Simulation summary

Σ = 5 (310) CSL boundary in Cu containing one tight-site vacancy per 2-fold cell; LDA (CP2K, on a learned potential's structure, mesh ang: 28, transmission mesh ang: 130); RA: 0.17 fΩ m²
a (20-21) grain boundary in Ru with C in hole 1 and C in hole 2; r2SCAN (our DFT code, on a learned potential's structure, cutoff ev: 520, mesh ang: 32, transmission mesh ang: 160); RA: 0.855 fΩ m²